monoclinic Ba₆InRh (space group #12) | r²SCAN+rVV10 | formation enthalpy: -0.19 eV per atom